| formula | symmetry | method | FM stabilisation energy against the most favourable competing order [meV per magnetic atom] |
|---|---|---|---|
| BiMnGeO₅ | Pbam, No. 55 | r2SCAN+U | -49 |
| Mg11NiO12 | P4/mmm | r2SCAN+U | -94 |